With PBEsol+DMFT, we obtain for the Al3 Pt1 Rh1 Ru1 (010) surface in Amm2 (slab thickness = 4.2 Å) a largest lasting moment of a d shell in the paramagnet of 0.189 μB, a largest instantaneous moment of a d shell of 1.433 μB and a mass enhancement of the quasiparticles of 1.162.
Calculations on W3Cr2N5 in P-6m2 with PBEsol+DMFT yield a largest lasting moment of a d shell in the paramagnet of 0.733 μB and a largest instantaneous moment of a d shell of 2.107 μB.
With PBEsol+DMFT, we obtain for aluminum on the iridium site in Ir1 Mo1 O5 in Amm2 (1 out of 4) a largest lasting moment of a d shell in the paramagnet of 0.077 μB and a largest instantaneous moment of a d shell of 1.576 μB.
With PBEsol+DMFT, we obtain for antiperovskite Ni3InN a largest lasting moment of a d shell in the paramagnet of 0.053 μB and a largest instantaneous moment of a d shell of 1.016 μB.
Calculations on the Ni1 Rh3 (111) surface in Pm-3m (slab thickness = 10.7 Å) with PBEsol+DMFT yield a largest lasting moment of a d shell in the paramagnet of 0.434 μB, a largest instantaneous moment of a d shell of 1.315 μB and a mass enhancement of the quasiparticles of 1.575.
With PBEsol+DMFT, we obtain for Fe substituting for Mn in Mn3Al10 in P63/mmc (1 in 6) a largest lasting moment of a d shell in the paramagnet of 1.080 μB and a largest instantaneous moment of a d shell of 2.166 μB.
With PBEsol+DMFT, we obtain for Co2 Ni1 Ti1 in P4/mmm a largest lasting moment of a d shell in the paramagnet of 0.443 μB and a largest instantaneous moment of a d shell of 1.616 μB.
With PBEsol+DMFT, we obtain for As4 Co3 Cu1 La2 in P-4m2 a largest lasting moment of a d shell in the paramagnet of 0.805 μB and a largest instantaneous moment of a d shell of 1.546 μB.
With PBEsol+DMFT, we obtain for Ca2 O12 Se2 Si1 Ti1 in C2 a largest lasting moment of a d shell in the paramagnet of 0.000 μB and a largest instantaneous moment of a d shell of 1.151 μB.
With PBEsol+DMFT, we obtain for Fe1 Nb6 Sn1 in Pm-3 a largest lasting moment of a d shell in the paramagnet of 0.774 μB and a largest instantaneous moment of a d shell of 2.065 μB.
Calculations on Al1 B1 Mn1 in C2/m with PBEsol+DMFT yield a largest lasting moment of a d shell in the paramagnet of 0.198 μB, a largest instantaneous moment of a d shell of 1.868 μB and a mass enhancement of the quasiparticles of 1.352.
Calculations on Cu1 Fe1 Pt1 in Imm2 with PBEsol+DMFT yield a largest lasting moment of a d shell in the paramagnet of 2.582 μB and a largest instantaneous moment of a d shell of 2.791 μB.
With PBEsol+DMFT, we obtain for silicon on the arsenic site (next to 1 As, 2 Co and 1 Fe) in As4 Co1 Fe1 in P2/m (1 out of 16) a largest lasting moment of a d shell in the paramagnet of 0.321 μB and a largest instantaneous moment of a d shell of 1.637 μB.
Calculations on Ba4 F4 Ir1 Rh3 Sb4 in I-42m with PBEsol+DMFT yield a largest lasting moment of a d shell in the paramagnet of 0.105 μB, a largest instantaneous moment of a d shell of 1.091 μB and a mass enhancement of the quasiparticles of 1.066.
Calculations on a neutral native silver interstitial in Ag3 Se4 V1 in P-43m (calculated in a cell of 32 atoms) with PBEsol+DMFT yield a largest lasting moment of a d shell in the paramagnet of 0.648 μB and a largest instantaneous moment of a d shell of 1.836 μB.
Calculations on a neutral Cr interstitial in MnCr2GeSe6 in R3 (30-atom cell) with PBEsol+DMFT yield a largest lasting moment of a d shell in the paramagnet of 4.247 μB and a largest instantaneous moment of a d shell of 4.318 μB.
Calculations on Mo2 N3 Zr1 in P6_3/mcm with PBEsol+DMFT yield a largest lasting moment of a d shell in the paramagnet of 0.156 μB and a largest instantaneous moment of a d shell of 1.680 μB.
With PBEsol+DMFT, we obtain for Cd1 La2 Ru2 in Immm a largest lasting moment of a d shell in the paramagnet of 0.182 μB, a largest instantaneous moment of a d shell of 1.520 μB and a mass enhancement of the quasiparticles of 1.196.
With PBEsol+DMFT, we obtain for the Co1 Cr1 Fe1 Ga1 (110) surface in F-43m (slab thickness = 6.0 Å) a largest lasting moment of a d shell in the paramagnet of 2.290 μB and a largest instantaneous moment of a d shell of 2.967 μB.
Calculations on rhenium on the iron site (next to 8 Fe) in gupeiite (triiron silicide) (1 out of 24) with PBEsol+DMFT yield a largest lasting moment of a d shell in the paramagnet of 2.364 μB and a largest instantaneous moment of a d shell of 2.623 μB.
Calculations on a (111) film of Y2FeGa6 (about 15 Å thick (on the ordered crystal's own axes), with In for the outermost Ga) with PBEsol+DMFT yield a largest lasting moment of a d shell in the paramagnet of 1.777 μB and a largest instantaneous moment of a d shell of 2.271 μB.
Calculations on a neutral hydrogen interstitial in C4 Fe1 Hg1 N4 S4 in I-4 (calculated in a cell of 28 atoms) with PBEsol+DMFT yield a largest lasting moment of a d shell in the paramagnet of 3.632 μB and a largest instantaneous moment of a d shell of 3.721 μB.
Calculations on Cr substituting for Mn in MnGa4 in R-3m (1 in 6) with PBEsol+DMFT yield a largest lasting moment of a d shell in the paramagnet of 0.609 μB and a largest instantaneous moment of a d shell of 1.976 μB.
With PBEsol+DMFT, we obtain for Cr1 F6 Ge2 in P-1 a largest lasting moment of a d shell in the paramagnet of 3.933 μB and a largest instantaneous moment of a d shell of 3.957 μB.
Calculations on the Fe3 Ge1 (311) surface in Pm-3m (slab thickness = 5.4 Å) with PBEsol+DMFT yield a largest lasting moment of a d shell in the paramagnet of 2.320 μB and a largest instantaneous moment of a d shell of 2.612 μB.
With PBEsol+DMFT, we obtain for a (110) film of MnCo2Al (about 10 Å thick) a largest lasting moment of a d shell in the paramagnet of 3.482 μB and a largest instantaneous moment of a d shell of 3.654 μB.
Calculations on fluorine on the oxygen site in Ni2 O1 Ti4 in Fd-3m (1 out of 4) with PBEsol+DMFT yield a largest lasting moment of a d shell in the paramagnet of 0.398 μB and a largest instantaneous moment of a d shell of 1.661 μB.
Calculations on Rh1 Ta8 in I4/mmm with PBEsol+DMFT yield a largest lasting moment of a d shell in the paramagnet of 0.000 μB, a largest instantaneous moment of a d shell of 1.264 μB and a mass enhancement of the quasiparticles of 1.006.
Calculations on cobalt on the titanium site (12-fold site) in Te4 Ti5 in I4/m (Co doping level: 6.67%) with PBEsol+DMFT yield a largest lasting moment of a d shell in the paramagnet of 1.505 μB and a largest instantaneous moment of a d shell of 1.791 μB.
Calculations on the (001) surface of PdNi4S8 in F-43m (9.4 Å film) with PBEsol+DMFT yield a largest lasting moment of a d shell in the paramagnet of 0.137 μB, a largest instantaneous moment of a d shell of 1.118 μB and a mass enhancement of the quasiparticles of 1.173.
Calculations on a neutral Se vacancy in HgCr2Se4 in Fd-3m (28-atom cell) with PBEsol+DMFT yield a largest lasting moment of a d shell in the paramagnet of 3.377 μB and a largest instantaneous moment of a d shell of 3.580 μB.
Calculations on Ta2RuN3 in P-62m with PBEsol+DMFT yield a largest lasting moment of a d shell in the paramagnet of 0.260 μB, a largest instantaneous moment of a d shell of 1.551 μB and a mass enhancement of the quasiparticles of 1.215.